formula & space group & system & method & remark & result \\
\hline
Al$_2$O$_3$-covered Al$_{0.25}$Ga$_{0.75}$N(0001) & - & Al atom (bonded to 3 O at 1.75 to 1.85 Å and 1 Al at 2.66 Å; 1.7 Å from the defect's centre; 4.6 Å into the amorphous Al2O3 from the interface at the Ga face (0001) of Al0.25Ga0.75N) at an O vacancy (charge 0; 4.8 Å into the amorphous Al2O3 from the interface at the Ga face (0001) of Al0.25Ga0.75N) in a stack & PBEsol ΔSCF on HSE06 geometries & atoms' shifts narrowly missed their lab check; one small model of the interface; the glass has partly ordered; atoms move off their sites; the frozen core made Al's shifts 12% off in test molecules & Al 2p BE shift vs. the same atom without the defect -0.91 eV; Al 2p initial-state shift referenced to the same atom without the defect -0.32 eV; final-state contribution to the Al 2p core-level shift relative to the same atom without the defect -0.59 eV \\
diamond cubic Si & Fd-3m & Al on Si's site next to interstitial Na, charge 0, atom: Al with 4 Si at 2.36 to 2.51 Å and 1 Na at 2.53 Å, part of the defect & r²SCAN ΔSCF & such values missed their lab check, which had only other elements; one k-point can split like atoms by about 0.3 eV & Al 2p BE shift referenced to the aluminum-on-silicon defect with charge -1 0.62 eV; initial-state Al 2p binding-energy shift with respect to the Al_Si defect with charge -1 0.64 eV; core-hole screening contribution to the Al 2p binding-energy shift with respect to substitutional Al_Si with charge -1 -0.02 eV \\
corundum (alumina) & - & O vacancy adjacent to O-site F, charge -1, atom: Al with 3 O at 1.96 to 2.12 Å and 1 Al at 2.46 Å, 1.2 Å from the defect & r²SCAN ΔSCF & such values missed their lab check, which had only other elements & Al 2p core-level binding energy shift from the defect-free crystal -2.78 eV; initial-state Al 2p binding-energy shift with respect to the pristine crystal -1.89 eV; final-state term of the Al 2p CLS (referenced to the defect-free bulk) -0.89 eV \\
α-quartz silica & - & O-site C adjacent to Si-site Al, charge +3, atom: Al with 4 O at 1.67 to 1.94 Å and 1 Si at 2.63 Å, part of the defect & r²SCAN ΔSCF & such values missed their lab check, which had only other elements & Al 2p BE shift referenced to the aluminum-on-silicon defect with charge -1 5.36 eV; initial-state Al 2p binding-energy shift with respect to the Al_Si defect with charge -1 5.38 eV; core-hole screening contribution to the Al 2p binding-energy shift with respect to substitutional Al_Si with charge -1 -0.02 eV \\
amorphous Al$_2$O$_3$ film with TaN(001) top and bottom electrodes and 4.8 × 10¹⁴ cm⁻² of extra oxygen & - & Al atom (bonded to 4 O at 1.74 to 1.82 Å; 3.0 Å into the amorphous Al2O3 from the electrode's outer plane) in a stack & r²SCAN ΔSCF & atoms' shifts narrowly missed their lab check; one small model of the interface; the stack has a lower, rebuilt form; the shift's zero is unsure by a few tenths of an eV; the frozen core made Al's shifts 12% off in test molecules & Al 2p BE shift (reference: mean peak position in amorphous Al$_2$O$_3$, 3–5.5 Å from the metal) 0.17 eV \\
Al$_2$O$_3$-covered GaN(0001) & - & Al atom (bonded to 3 O at 1.74 to 1.85 Å and 1 Al at 2.65 Å; 1.6 Å from the defect's centre; 4.6 Å into the amorphous Al2O3 from the interface at the Ga face (0001) of GaN) at an O vacancy (charge 0; 4.8 Å into the amorphous Al2O3 from the interface at the Ga face (0001) of GaN) in a stack & r²SCAN ΔSCF on HSE06 geometries & atoms' shifts narrowly missed their lab check; one small model of the interface; the glass has partly ordered; the frozen core made Al's shifts 12% off in test molecules & Al 2p binding energy shift relative to the average inside the defect-free amorphous Al$_2$O$_3$ -1.03 eV \\
non-crystalline Al$_2$O$_3$ layer over a non-crystalline InGa$_3$Zn$_2$O$_8$ underlayer & - & Al atom (bonded to 4 O at 1.75 to 1.78 Å; 4.2 Å into the amorphous Al2O3 from the interface) in a stack & HSE06 ΔSCF & atoms' shifts narrowly missed their lab check; one small model of the interface; the frozen core made Al's shifts 12% off in test molecules & Al 2p BE shift (reference: mean peak position inside the amorphous Al$_2$O$_3$ film) -0.42 eV \\
amorphous Al2O3 on amorphous SiO2 & - & Al atom (bonded to 3 O at 1.77 to 1.78 Å and 1 Si at 2.39 Å; 1.6 Å from the defect's centre; 2.0 Å into the amorphous Al2O3 from the interface) at an O vacancy (charge 0; 0.6 Å into the amorphous Al2O3 from the interface) in a stack & HSE06 ΔSCF & atoms' shifts narrowly missed their lab check; one small model of the interface; the frozen core made Al's shifts 12% off in test molecules & Al 2p binding energy shift relative to the average inside the defect-free amorphous Al$_2$O$_3$ -0.98 eV \\
aluminum nitride & - & N vacancy adjacent to Al-site Ge, charge +2, atom: Al with 3 N at 1.83 to 1.85 Å, 2.1 Å from the defect & r²SCAN ΔSCF & such values missed their lab check, which had only other elements & Al 2p core-level binding energy shift from the defect-free crystal 1.39 eV; initial-state Al 2p binding-energy shift with respect to the pristine crystal 1.66 eV; final-state term of the Al 2p CLS (referenced to the defect-free bulk) -0.27 eV \\
1L WSe$_2$ covered by amorphous Al$_2$O$_3$ & - & Al atom (bonded to 6 O at 1.84 to 2.07 Å; 5.1 Å into the amorphous Al2O3 from the interface) in a stack & PBEsol ΔSCF on HSE06+D3(BJ) geometries & atoms' shifts narrowly missed their lab check; one small model of the interface; the frozen core made Al's shifts 12% off in test molecules & Al 2p BE shift (reference: mean peak position inside the amorphous Al$_2$O$_3$ film) 0.13 eV; initial-state Al 2p core-level shift with respect to the average line position inside the a-Al$_2$O$_3$ 0.20 eV; final-state contribution to the Al 2p core-level shift relative to the mean line inside the amorphous Al$_2$O$_3$ -0.07 eV \\
Ga-terminated GaAs(001) capped with Al$_2$O$_3$ & - & Al atom (bonded to 6 O at 1.80 to 2.19 Å; 2.0 Å into the amorphous Al2O3 from the interface) in a stack & r²SCAN ΔSCF on HSE06 geometries & atoms' shifts narrowly missed their lab check; one small model of the interface; the frozen core made Al's shifts 12% off in test molecules & Al 2p BE shift (reference: mean peak position inside the amorphous Al$_2$O$_3$ film) -1.00 eV \\
a-Al$_2$O$_3$ with Pt(111) top and bottom electrodes & - & Al atom (bonded to 5 O at 1.73 to 2.00 Å; 4.1 Å into the amorphous Al2O3 from the electrode's outer plane) in a stack & LAK ΔSCF on r²SCAN geometries & atoms' shifts narrowly missed their lab check; one small model of the interface; the shift's zero is unsure by a few tenths of an eV; the frozen core made Al's shifts 12% off in test molecules & Al 2p BE shift (reference: mean peak position in amorphous Al$_2$O$_3$, 3–5.5 Å from the metal) -0.60 eV \\
amorphous Al$_2$O$_3$ film with TiN(001) top and bottom electrodes and 5.2 × 10¹⁴ cm⁻² of extra oxygen & - & Al atom (bonded to 1 H at 1.68 Å and 3 O at 1.74 to 1.80 Å; bonded to the added H; 2.8 Å into the amorphous Al2O3 from the electrode's outer plane) at H on O's site (1.8 Å into the amorphous Al2O3 from the electrode's outer plane) in a stack & PBEsol ΔSCF on r²SCAN geometries & atoms' shifts narrowly missed their lab check; one small model of the interface; the stack has a lower, rebuilt form; the frozen core made Al's shifts 12% off in test molecules & Al 2p BE shift vs. the same atom without the defect 0.05 eV; Al 2p initial-state shift referenced to the same atom without the defect 0.20 eV; final-state contribution to the Al 2p core-level shift relative to the same atom without the defect -0.15 eV \\
Al2SiO5 on GaN(0001) & - & Al atom (bonded to 5 O at 1.75 to 2.06 Å; 4.5 Å into the amorphous Al2SiO5 from the interface at the Ga face (0001) of GaN) in a stack & r²SCAN ΔSCF on HSE06 geometries & atoms' shifts narrowly missed their lab check; one small model of the interface; the frozen core made Al's shifts 12% off in test molecules & Al 2p BE shift (reference: mean peak position inside the amorphous Al$_2$SiO$_5$ film) 0.34 eV \\
a-Al$_2$O$_3$ with W(110) top and bottom electrodes & - & Al atom (bonded to 4 O at 1.77 to 1.85 Å; 3.6 Å into the amorphous Al2O3 from the electrode's outer plane) in a stack & r²SCAN ΔSCF & atoms' shifts narrowly missed their lab check; one small model of the interface; the stack has a lower, rebuilt form; the shift's zero is unsure by a few tenths of an eV; the frozen core made Al's shifts 12% off in test molecules & Al 2p BE shift (reference: mean peak position in amorphous Al$_2$O$_3$, 3–5.5 Å from the metal) 0.22 eV \\
non-crystalline Al$_2$O$_3$ layer over a non-crystalline InGaZnO$_4$ underlayer & - & Al atom (bonded to 4 O at 1.78 to 1.83 Å; 2.2 Å from the defect's centre; 1.2 Å into the amorphous Al2O3 from the interface) at an O vacancy (charge +2; 0.4 Å into the amorphous Al2O3 from the interface) in a stack & r²SCAN ΔSCF on HSE06 geometries & atoms' shifts narrowly missed their lab check; one small model of the interface; includes a wider rearrangement of the stack; atoms move off their sites; the frozen core made Al's shifts 12% off in test molecules & Al 2p BE shift vs. the same atom without the defect 0.44 eV \\